DFT results

With r2SCAN on r2SCAN+rVV10 geometries, we obtain for the reaction Si-O + H2O → Si-OH + H-O of one molecule with one Si-O bond in Zn2SiO4 in the amorphous state (min. found across such bonds) (remark: barely checked against measurements; a learned potential made the glass; probably about 0.2 eV too low, to judge by coupled cluster on molecules; the search is unsure in glasses with a metal; the molecule may have easier ways to react) a ΔE‡ (relative to the separated gas molecule and glass) of -0.04 eV.

With CCSD(T)//PBE0-D3(BJ), we obtain for the gas-phase reaction GeH3(nPr) → GeH3 + nPr a bond dissociation enthalpy, ΔH_298 of 316.8 kJ mol⁻¹.

With ωB97M-V//ωB97X-D3(BJ), we obtain for the gas-phase dissociation AlH(OMe)⁻ → AlH⁻ + OCH3 (remark: not checked against measurements) a D(0 K) of 4.39 eV.

Calculations on the point defect Co_i in orthorhombic Si2ON2 (No. 36) with G0W0@r2SCAN + r2SCAN relaxation energies (remark: a lower state may be missing; less sure for a partly filled d or f shell; the host's gap may be too narrow; not converged with the cell's size; not checked against measurements) yield a double acceptor level (−/2−) above Ev of 5.91 eV.

Calculations on gaseous Bi(Me)3 (from the crystal with space group P-1, 2 formula units per primitive cell) with rev-vdW-DF2 yield an electric dipole moment of 0.37 D, a lowest harmonic vibrational wavenumber of 77 cm^-1 and a mean r(Bi–C) of 2.282 Å.

With PBE0-D3(BJ)//ωB97X-D3(BJ), we obtain for the gas-phase EI fragmentation pathway ZrOF2 + e⁻ → ZrF2 + O⁺ + 2e⁻ (remark: not checked against measurements; a ground state's spin is unsure) a 0 K thermochemical limit for the reaction of 21.12 eV.

With CCSD(T)//ωB97X-D3(BJ), we obtain for the gas-phase dissociative electron attachment e⁻ + InMe(CF3) → InMe⁻ + CF3 (remark: not checked against measurements) a 0 K thermochemical limit for the reaction of 0.99 eV.

With rev-vdW-DF2, we obtain for the band of the free N-H stretch of weakly hydrogen-bonded NH2 bonded to Hf and Si (one mode per cell) at the reacting site after the step N-H* + Hf(NEtMe)4 → N-Hf(NEtMe)3* + HNEtMe on (101)-oriented alpha-cristobalite SiO2 with 4.9 surface NH2 sites per nm² (1.6 nm² supercell) (remark: not checked against measurements; one of several forms of this termination; the product may have lower forms) an infrared intensity I⊥ (per cell, field perpendicular to the surface plane) of 18 km/mol.

Calculations on the reaction Ru(dmbd)(CO)3(g) + 15 H2O(g) → Ru(s) + 9 CO2(g) + 20 H2(g) (dmbd: 2,3-dimethylbutadiene) with ωB97M-V with measured sublimation enthalpies (remark: this method missed its lab check) yield a ΔH(298 K) of reaction of 5.68 eV.

With r2SCAN+rVV10//rev-vdW-DF2, we obtain for Al(C2H5)3 adsorbed on Al/Co-terminated CoAl(110) (remark: the same calculation in rev-vdW-DF2 missed its lab check on binding energies; some starts fell apart, so it may be short-lived; the slab's lower magnetic state isn't used) a harmonic-oscillator adsorption free energy at 10 Pa, 200 °C of -0.47 eV, a harmonic-oscillator adsorption free energy at 10 Pa, 300 °C of -0.18 eV and a harmonic-oscillator adsorption free energy at 10 Pa, 400 °C of 0.11 eV.

With r2SCAN+rVV10, we obtain for initially bare Al(110), after adsorbing 8.9 N per nm² (0.90 nm² cell) (remark: a rebuilt layer, which a real surface needn't reach; from a provisional projection) an average ICOHP of the intact Al–Al back bonds before surface modification, for a lifted surface Al that binds 2 added N of -1.84 eV and a bond-averaged ICOHP of the back bonds to Al left intact by the modification (modified surface, outwardly displaced surface Al bound to 2 added N) of -1.61 eV.

Calculations on Y3Zn11 (Immm) (r2SCAN structure, axes a < b < c) with LAK + Boltzmann transport with a constant mean free path (remark: the same calculation in r2SCAN missed its lab check) yield a single-band carrier concentration at 295 K from the absolute value of the mean RH of 3.26 ×10²² cm⁻³ and a Hall mobility per nm of mean free path at 295 K of 1.17 cm²/Vs.

Calculations on gaseous InMe(NCO)⁻ (anion of: (isocyanato)(methyl)indium) with ωB97M-V//ωB97X-D3(BJ) yield a spin multiplicity of the ground state of 1.

With r2SCAN, we obtain for an O atom (bonded to 2 In and 2 Ga at 1.92 to 2.33 Å) in non-crystalline In–Ga–Zn oxide with [In]:[Ga]:[Zn] = 4:2:3 (no defects, quench #4) (remark: such values missed their lab check; a learned potential made the glass) an oxygen-17 quadrupolar coupling C_Q of 1.95 MHz and an asymmetry parameter η of the electric field gradient tensor of 0.15.

With r2SCAN on r2SCAN+rVV10 geometries, we obtain for a surface N atom (bonded to H and Si, and to Hf of the adsorbate; accepting an H bond from N; 0.1 Å above the adsorbate-free surface's top heavy atom) beside the adsorbed product of the step N-Hf(NH2)2(NEtMe)* + NH3 → N-Hf(NH2)3* + HNEtMe (earlier: Hf(NEtMe)4 binds at N-H and loses NEtMe as HNEtMe, then NH3 replaces the grafted group's NEtMe with NH2, releasing HNEtMe (twice)) on (0001)-oriented β-Si3N4 with surface concentrations of 6.0 × 10¹⁴ NH2/cm² and 6.0 × 10¹⁴ NH/cm² (areal coverage of 0.67 per square nanometer) (remark: the product may have lower forms) an atoms-in-molecules (AIM) charge on N in the ground state of -1.81 e and a QTAIM charge of N in the presence of the core hole, including the hole's charge of -1.48 e.

With G0W0@r2SCAN + r2SCAN relaxation energies, we obtain for the point defect C_Hf in monoclinic ZrHfO4 (No. 4) (alloy with ordered site occupancies) (remark: an unsure finite-size correction; a charge may not be stable; the host's gap may be too narrow; not converged with the cell's size; not checked against measurements) a transition level (3−/4−) above Ev of 4.90 eV.